Computed values

CrFeIr₂ (space group Pmmm), +3% equibiaxial strain in (001) by TM (remark: doubtful) -> electronic density of states near the Fermi level (within about 0.2 eV) 1.007 states/eV per atom, ⟨vF⟩ 3.285 10⁵ m/s, spin polarization near the Fermi level -23.15 %, highest spin moment of any atom 2.745 μB
ZnLi₇ (space group Fm-3m) by BEEF-vdW -> electronic density of states near the Fermi level (within about 0.2 eV) 0.468 states/eV per atom